Calculated properties

r2SCAN predicts that an Au$_{Cr}$ center in L12 Pt$_3$Cr (12.5% Au) has a density of states within about 0.4 eV of the Fermi energy of 1.092 states/eV per atom, a DOS spin polarization near E$_F$ of 42.94 %, a net spin magnetization integrated over the cell of 20.52 Bohr magnetons and a largest single-site spin moment (m$_{max}$) of 3.216 Bohr magnetons.
r2SCAN+SOC gives an Ag$_{Mg}$ center in AuSc$_2$Mg (P4/mmm, tetragonal) (25% Ag) a density of states within about 0.4 eV of the Fermi energy of 0.624 states/eV per atom.
HSE06 predicts that a neutral Ga-on-Rh antisite in YRhGa (Pnma) (24-atom cell) has a density of states within about 0.4 eV of the Fermi energy of 0.411 states/eV per atom.
HISS gives Ga$_4$NiCoBa$_2$ (P$\bar{1}$, triclinic) a density of states within about 0.4 eV of the Fermi energy of 0.477 states/eV per atom.
vdW-DF-C09 predicts that Ag$_4$GeSb$_3$ (Pm$\bar{3}$m, cubic) has a density of states within about 0.4 eV of the Fermi energy of 0.492 states/eV per atom.
HSE06 predicts that a neutral Y interstitial in Y3Pt4Ge4 (C2/m) (33-atom cell) has a density of states within about 0.4 eV of the Fermi energy of 0.289 states/eV per atom.
OFR2 gives Al$_3$Pt$_2$Ni$_2$Si$_5$ (Fmm2, orthorhombic) (remark: doubtful) a density of states within about 0.4 eV of the Fermi energy of 0.252 states/eV per atom.
r2SCAN+rVV10 predicts that a Sb$_{Si}$ center in NiSiP$_2$ (P3m1, trigonal) (1 in 9) has a density of states within about 0.4 eV of the Fermi energy of 0.356 states/eV per atom.
v2-sregTM gives an As$_{Sb}$ center (next to 3 Ca, 1 Hf and 2 Zr) in ZrHfCa$_2$Sb$_4$ (P2/m, monoclinic) (1 in 16) a density of states within about 0.4 eV of the Fermi energy of 0.250 states/eV per atom.
PBEsol predicts that a V$_{Cu}^{0}$ center in Zn$_3$Cu$_2$Hf$_3$ (P$\bar{6}$2m, hexagonal) (24-atom cell) has a density of states within about 0.4 eV of the Fermi energy of 0.828 states/eV per atom.
LDA predicts that Cu$_2$Hf$_2$GeSiSb$_2$ (P$\bar{4}$m2, tetragonal) has a density of states within about 0.4 eV of the Fermi energy of 0.255 states/eV per atom.
HSE12 predicts that a Bi$_{As}$ center in Cu$_3$AsTe$_4$ (I$\bar{4}$2m, tetragonal) (1 in 4) has a density of states within about 0.4 eV of the Fermi energy of 0.115 states/eV per atom.
r2SCAN predicts that TiNb5Ge3 (R3) has a density of states within about 0.4 eV of the Fermi energy of 0.528 states/eV per atom.
HSE12s predicts that a N$_{C}$ center (6-fold site) in trichromium dicarbide (Cmcm, orthorhombic) (1 in 12) (remark: doubtful: the cells may differ in a second way, such as a distortion that only some of them made, so their differences needn't come from the stated change) has a density of states within about 0.4 eV of the Fermi energy of 0.432 states/eV per atom.
HISS gives cobalt distannide (I4/mcm, tetragonal) a density of states within about 0.4 eV of the Fermi energy of 0.282 states/eV per atom.
r2SCAN+SOC predicts that a Cd$_{Bi}$ center in Rh$_3$GeBi$_2$ (Cm, monoclinic) (1 in 12) has a density of states within about 0.4 eV of the Fermi energy of 0.499 states/eV per atom.
r2SCAN gives Pt$_8$La$_3$Ca (Cm, monoclinic) a density of states within about 0.4 eV of the Fermi energy of 0.510 states/eV per atom.
r2SCAN gives a Mn$_{V}$ center in tetragonal spinel V$_2$ZnO$_4$ (1 in 8) (remark: doubtful: the run may have ended in a false, metastable or unconverged electronic or spin state) a density of states within about 0.4 eV of the Fermi energy of 0.319 states/eV per atom.
MS-PBEl gives Nb$_4$TaSr$_2$CO$_8$ (Imma, orthorhombic) (close pair) a density of states within about 0.4 eV of the Fermi energy of 0.229 states/eV per atom.
PBEsol predicts that a V$_{La}^{0}$ center in In$_3$AgRh$_2$La$_3$ (P31m, trigonal) (27-atom cell) has a density of states within about 0.4 eV of the Fermi energy of 0.656 states/eV per atom.
r2SCAN+D3(BJ) gives NbMo2Se6 (Cm) a density of states within about 0.4 eV of the Fermi energy of 0.378 states/eV per atom.
HSE06 predicts that a Nb$_{U}$ center in GaPd$_2$U (Pnma, orthorhombic) (25% Nb) has a density of states within about 0.4 eV of the Fermi energy of 0.427 states/eV per atom, a DOS spin polarization near E$_F$ of 2.90 %, a net spin magnetization integrated over the cell of 6.006 Bohr magnetons and a largest single-site spin moment (m$_{max}$) of 2.021 Bohr magnetons.
rVV10 gives CrInCuS$_4$ (Imma, orthorhombic) a density of states within about 0.4 eV of the Fermi energy of 0.562 states/eV per atom, a DOS spin polarization near E$_F$ of 52.37 % and a largest single-site spin moment (m$_{max}$) of 2.534 Bohr magnetons.
LDA predicts that Pt substituting for Ni in Ni2As (Fm-3m) (1 in 16) has a density of states within about 0.4 eV of the Fermi energy of 0.794 states/eV per atom.